DFT-r2SCAN run on Pb₃SnSeSTe₂ [Cm] finished: V/N = 31.1 Å³/atom
DFT-r2SCAN run on Hf8NiCo3 [P4/mmm], +0.75% biaxial strain in the (001) plane finished: V/N = 17.9 Å³/atom
DFT-r2SCAN run on Li₇Mg₅Ni₄Ag₂ [Cm], +0.5% biaxial strain parallel to (001) finished: V/N = 15.2 Å³/atom
Stillinger-Weber (force field) run on Cd₂Hg₂S₃Se [Pm], -1.5% biaxial strain parallel to (010) finished: V/N = 25.2 Å³/atom
DFT-r2SCAN run on AuCuO [Cmcm] finished: V/N = 15.4 Å³/atom
PET-OMat-S (machine-learned potential) run on Ba2ZnMoO6 [Fm-3m] finished: V/N = 13.8 Å³/atom
DFT-PBEsol run on Cu2SiTe3 [Imm2] finished: V/N = 25.4 Å³/atom
PET-OMat-S (machine-learned potential) run on TaTiIr₁₀ [Pmmm], +1% biaxial strain parallel to (001) finished: V/N = 14.9 Å³/atom
DFT-r2SCAN run on MgCoCuZn [Pmmm] (remark: doubtful: a missing or small moment may come from starting with too little spin, or none) finished: V/N = 12.8 Å³/atom
HSE06+D3(BJ) run on C₁₀H₁₀Br₆IN₂P [C2/m] finished: V/N = 15.8 Å³/atom
PET-OMat-S (machine-learned potential) run on Cr2TaWN4 [P3] finished: V/N = 11.5 Å³/atom
DFT-r2SCAN run on KBaMo₆S₆ [P6̄] finished: V/N = 20.9 Å³/atom
DFT-r2SCAN run on GaBiO₄ [Cmmm] finished: V/N = 11.8 Å³/atom
DFT-r2SCAN run on Hf₂Zr₃N₄ [P3̄m1] finished: V/N = 13.2 Å³/atom
DFT-HSE06 run on Rb₅AgO₂S [P4/mmm] finished: V/N = 32.1 Å³/atom
PET-OMat-S (machine-learned potential) run on Cu₂CdPbTe₄ [I4̄2m] finished: V/N = 31.9 Å³/atom